Computed values

When a neutral missing oxygen atom (site 3 of 3) in SiO2 (silica) [Ima2] (36-atom host supercell) is calculated with GGA-PBEsol, the average outward displacement of the defect's nearest neighbors is -0.354 angstrom and the maximum host-atom displacement is 0.361 angstrom.